Computed values

With PET-OMAD-S (machine-learned potential), we obtain for Pt7Ru [No. 225] a bulk modulus of 280 GPa.
With LAK, we obtain for MgBa2Se2I2 [No. 139] a volume of 35.7 Å³/atom.
Calculations on Ca2ClFAt2 [No. 115] with HSEsol yield a calculated band gap of 3.93 eV.
Calculations on Cu2HgCl2Br2 [C2] with r2SCAN yield a mean distance from the Cu site to its 4 nearest neighbours of 2.378 Å.
With r2SCAN, we obtain for PbSn3Cs4Sb4 [No. 156] (-1.6% biaxial strain in the (10-10) plane) a volume of 41.4 Å³/atom.
With PBEsol, we obtain for Cd2PbSe3 [No. 156] (remark: doubtful) a mean electronic relative permittivity of 8.043 and a long-wavelength refractive index (mean over directions) of 2.836.
With r2SCAN, we obtain for NbMoV2C2 [P4mm] a volume of 11.8 Å³/atom.
With LDA, we obtain for AlGa4P4Sb [No. 44] (-3% biaxial strain in the (001) plane) a volume of 20.5 Å³/atom.